With scalar-relativistic LDA, we obtain for a pair of neutral Zn and Cd atoms in vacuum (head-on approach along the lowest potential curve found, at the stated c.m. energy) (remark: not checked against measurements) a distance of closest approach (at 1 eV) of 2.131 Å, a distance of closest approach (at 3 eV) of 1.909 Å, a distance of closest approach (at 10 eV) of 1.634 Å, a distance of closest approach (at 30 eV) of 1.379 Å, a distance of closest approach (at 100 eV) of 1.108 Å and a distance of closest approach (at 300 eV) of 0.864 Å.